Simulation summary

formula; space group; system; theory; remark; result
Mg4ZnS3Se2; R3m; -1% biaxial strain in the (0001) plane; r²SCAN; -; "E_strained − E_unstrained 1.652 meV/atom; mean biaxial stress (tension positive) -1.143 GPa"
NbAu5 intermetallic; Cmmm; -2.4% uniaxial strain along [001], other dimensions held; MACE-MPA-0 (machine-learned potential); doubtful: it relaxed to a cell whose proportions differ from the given one's by over 8%; "E_strained − E_unstrained 5.992 meV/atom; uniaxial tensile stress (negative in compression) -4.564 GPa"
ZnAl4As4S; R3m; +2.4% biaxial strain in the (0001) plane; GGA-PBEsol; -; "E_strained − E_unstrained 11.78 meV/atom; mean biaxial stress (tension positive) 3.429 GPa"
In5Ga2P5As2; R3m; +1.5% biaxial strain in the (0001) plane; PET-MAD-S 1.6 (machine-learned potential); -; "E_strained − E_unstrained 4.590 meV/atom; mean biaxial stress (tension positive) 1.935 GPa"
Mg2LaZn2 intermetallic; I4/mmm; -3% biaxial strain in the (110) plane; r²SCAN; doubtful; E_strained − E_unstrained 13.48 meV/atom
Si3C; P-3m1; +1% uniaxial strain along [11-20]; MEAM (force field); -; "E_strained − E_unstrained 0.864 meV/atom; uniaxial tensile stress (negative in compression) 1.846 GPa"
Bi2OS2; Ibam; +4.5% shear strain between [100] and [001]; LDA; -; "E_strained − E_unstrained 2.499 meV/atom; tangential stress 0.911 GPa"
InGaB2N4; Amm2; +1.2% uniaxial strain along [010]; GGA-PBEsol; -; "E_strained − E_unstrained 1.314 meV/atom; uniaxial tensile stress (negative in compression) 3.756 GPa"